First-principles data

crystal; symmetry; functional; electron occupation of the 4d subshell per silver atom; centre of gravity of the occupied Ag 4d states with respect to the top of the valence band [eV]; electron occupation of the 4s subshell per gallium atom; centre of gravity of the occupied Ga 4s states with respect to the top of the valence band [eV]; electron occupation of the 4p subshell per gallium atom; electron occupation of the 4p subshell per selenium atom
AgGaSeS; I212121; r²SCAN; 9.8; -3.03; 1.0; -7.75; 1.7; 4.6